Computed values

| Formula | Case | Functional | Remark | Result |
|---|---|---|---|---|
| zircon-type HfSiO<sub>4</sub> | Vac<sub>Si</sub>, net magnetization 2 μB (q = -2), 1 μB (q = -3) | DD-r2SCAN | one charge is never the lowest (negative U); the spin is unsure; such barriers missed their lab check, and real ones can be far lower | Marcus capture barrier (electron capture at charge -2) 1.57 eV; Marcus capture barrier (hole capture at charge -3) 0.54 eV |
| InGaZnO<sub>4</sub> (amorphous, low density, 5.53 g/cm³) | Ga atom (bonded to 5 O; 3.62 Å from the defect) at an O vacancy (charge +2; the missing O was bonded to 1 In and 2 Ga; nearest metals In at 2.3 Å, Ga at 2.5 Å, Zn at 2.9 Å, Ga at 3.1 Å and Ga at 3.5 Å) | r2SCAN meta-GGA | not checked against measurements; a learned potential made the glass; without the cell's charged background, about 0.2 eV higher per unit of positive charge; with the core hole its sign may differ | initial-state Ga 1s binding-energy shift (relative to its element's mean in the defect-free film) 0.52 eV; initial-state Ga 1s binding-energy shift (relative to the same atom without the defect) 0.10 eV |